## MgNiSn2O6 (R3, no. 146)
DFT (r2SCAN) results
mean atomic volume: 11.2 A^3/atom

## Te2SeSO8 (Cm, no. 8), +1% strain applied along the [010] axis
DFT (r2SCAN) results
hole effective mass mh* harmonically averaged over directions: 3.440 m_e
strain-induced change in total energy: 0.944 meV atom⁻¹
σ (uniaxial, tension positive): 2.258 GPa

## Pb5STe4 (R-3m, no. 166)
DFT (r2SCAN) results
ΔEf: -0.53 eV/atom

## Co2Pd6Ni (Fmmm, no. 69), -1.5% (001) biaxial strain
DFT (r2SCAN) results
density of states within about 0.2 eV of the Fermi energy: 0.793 states/eV per atom
spin polarization P close to the Fermi level: -62.11 %
largest atomic spin magnetic moment: 2.232 μ_B
strain-induced change in total energy: 3.989 meV atom⁻¹
average in-plane stress (tensile positive): -3.140 GPa

## CsK2InBr4 (I4/mmm), at 2 GPa
DFT (LDA) results
hole effective mass mh* harmonically averaged over directions: 0.393 m_e

## O1-nickel(IV) oxide, -3% strain applied along the [0001] axis
PET-OMAD-S+D3(BJ) (machine-learned potential) results
mean atomic volume: 9.5 A^3/atom

## Nb6FeSb2 (P-62m), on the lattice of Zr6FeSb2
hybrid DFT (HSE06) results
calculated Eg: 0.00 eV

## SrGe2I6 (C2/m, no. 12)
rev-vdW-DF2 results
mean atomic volume: 39.1 A^3/atom

## Rh5Al3 (Cmmm, no. 65), +2% (010) biaxial strain
HSE12 results
mean atomic volume: 13.6 A^3/atom

## NaBaVF6 (P312, no. 149), +1% biaxial (0001) strain at constant perpendicular cell length
TASK results
total magnetic moment per atom: 0.22 μ_B/atom

## Al4Si3GeO14 (R-3m, no. 166)
rigid-ion Morse (force field) results
lowest optical phonon frequency at Γ (imaginary shown as negative): -112.5 cm^-1

## Zr2IrSi2 (Immm)
WC results
remark: doubtful: the average over energy may be far from the value at the Fermi level itself, and can even change the other way
density of states within about 0.2 eV of the Fermi energy: 0.557 states/eV per atom